We ran r²SCAN+U on tetragonal Cr(OH)Cl₂·H₂O (I4₁, no. 80) and found that its calculated bandgap energy is 2.5 eV.
We ran HSE06 on tetragonal phosphorus pentabromide (PBr₅) (P4/nmm, no. 129) and found that its calculated bandgap energy is 2.9 eV.
We ran PBEsol on Ti3Mn6Al2Ge2 (R-3m) and found that its calculated bandgap energy is 0.0 eV.
We ran HSE06 on Fr2KSb (P63/mmc) and found that its calculated bandgap energy is 0.5 eV.
We ran r2SCAN on tetragonal CALYO (CaYAlO₄) (I4mm, no. 107) and found that its calculated bandgap energy is 4.1 eV.
We ran r²SCAN+rVV10 on monoclinic AlPdScTe₅ (C2/m, no. 12) and found that its calculated bandgap energy is 0.0 eV.
We ran r²SCAN+rVV10 on orthorhombic BiNi₃S (Pmma, no. 51) and found that its calculated bandgap energy is 0.0 eV.
We ran HSE06 on beta-MnO2 (P42/mnm) and found that its calculated bandgap energy is 2.1 eV. In the lab, it shows a band gap of 0.25 eV (pyrolusite).
When cubic Ba₂MoO₆Zn (Fm-3m, no. 225) (start: r²SCAN) is calculated with GW (G₀W₀@r²SCAN), the calculated bandgap energy is 3.8 eV.
We ran r2SCAN on BaAgZnO3 (P4/nmm) and found that its calculated bandgap energy is 0.0 eV.
When monoclinic CoI₇TiY (P2/c, no. 13) is calculated with r²SCAN+U+rVV10, the calculated bandgap energy is 1.1 eV.
We ran HSE06 on TlSr4Hf12TaO32 (R-3) and found that its calculated bandgap energy is 5.2 eV.
We ran r²SCAN+rVV10 on monoclinic FeNdTe₃ (C2/m, no. 12) (remark: 4f levels left out) and found that its calculated bandgap energy is 0.0 eV.
We ran r2SCAN on Cr2Ga3Si (Aem2) and found that its calculated bandgap energy is 0.0 eV.
We ran DD-r²SCANH with spin-orbit coupling on tetragonal strontium oxide (SrO) (P4/nmm, no. 129) and found that its calculated bandgap energy is 5.9 eV. Measurements on SrO (NaCl type, Fm-3m) find a band gap of 6.0 eV (approximate).
We ran r2SCAN on Ba2Ti2Te5 (P-1) and found that its calculated bandgap energy is 0.4 eV.
When monoclinic Ag₃NbNiO₅ (C2/m, no. 12) is calculated with r²SCAN+U, the calculated bandgap energy is 1.2 eV.
When W4MnSi2 (Cmmm) is calculated with r2SCAN, the calculated bandgap energy is 0.0 eV.
We ran HSE06 on tetragonal Ba₂Cs₂Te₃ (I4/mmm, no. 139) and found that its calculated bandgap energy is 1.9 eV.
When orthorhombic Ca₂GaLaS₅ (Pnma, no. 62) is calculated with r2SCAN, the calculated bandgap energy is 1.7 eV.
We ran HSE06 on monoclinic F₅GeISc (Cm, no. 8) and found that its calculated bandgap energy is 3.0 eV.
When monoclinic GaNO₄Sn (P2₁, no. 4) is calculated with r²SCAN+rVV10, the calculated bandgap energy is 1.9 eV.
We ran r²SCAN+rVV10 on InGa3Se6 (Pc) and found that its calculated bandgap energy is 1.4 eV.
We ran r2SCAN on orthorhombic Ga₅NiSiSr₂ (Pmmn, no. 59) and found that its calculated bandgap energy is 0.0 eV.